Task: estimate the r2SCAN with the RPA's correction result for a neutral oxygen vacancy (V_O) in scheelite-type YAsO4.
Answer: vacancy formation energy for the most electronegative species with RPA correction 3.32 eV

Q: What does r2SCAN with the RPA's correction give for a neutral O vacancy in Ag2GaAlO4 (space group P-3m1)?
A: The vacancy formation energy for the most electronegative species with RPA correction is 4.34 eV.

Task: estimate the r2SCAN with the RPA's correction result for a neutral silicon vacancy (V_Si) in C54 TiSi2 (space group Fddd).
Answer: vacancy formation energy for the most electronegative species with RPA correction 2.41 eV

Q: What does r2SCAN+rVV10 with the RPA's correction give for a neutral O vacancy in CaCrO4 (space group I41/amd)?
A: The vacancy formation energy for the most electronegative species with RPA correction is 3.74 eV.

Q: What does r2SCAN with the RPA's correction give for a neutral N vacancy in rock-salt ZrN (space group Fm-3m)?
A: The vacancy formation energy for the most electronegative species with RPA correction is 3.55 eV.

Task: estimate the r2SCAN with the RPA's correction result for a neutral nitrogen vacancy (V_N) in Hf4N5 (space group I4/m).
Answer: vacancy formation energy for the most electronegative species with RPA correction 3.63 eV

Task: estimate the r2SCAN with the RPA's correction result for a neutral nitrogen vacancy (V_N) in Hf3C2N (space group P-3m1).
Answer: vacancy formation energy for the most electronegative species with RPA correction 3.43 eV

Q: What does r2SCAN with the RPA's correction give for a neutral Ru vacancy in TaRu7 (space group P-6m2)?
A: The vacancy formation energy for the most electronegative species with RPA correction is 2.77 eV.

Task: estimate the r2SCAN with the RPA's correction result for a neutral N vacancy in HfTiN2 (space group P4/mmm).
Answer: vacancy formation energy for the most electronegative species with RPA correction 3.10 eV

Q: What does r2SCAN with the RPA's correction give for a neutral oxygen vacancy (V_O) in cassiterite (SnO2)?
A: The vacancy formation energy for the most electronegative species with RPA correction is 4.90 eV.

Q: What does r2SCAN with the RPA's correction give for a neutral silicon vacancy (V_Si) in NiPdSi2 (space group P21/m)?
A: The vacancy formation energy for the most electronegative species with RPA correction is 1.21 eV.

Task: estimate the r2SCAN with the RPA's correction result for a neutral N vacancy in YZrN2 (space group R-3m).
Answer: vacancy formation energy for the most electronegative species with RPA correction 4.08 eV

Q: What does r2SCAN with the RPA's correction give for a neutral nitrogen vacancy (V_N) in η-Hf3N2?
A: The vacancy formation energy for the most electronegative species with RPA correction is 3.87 eV.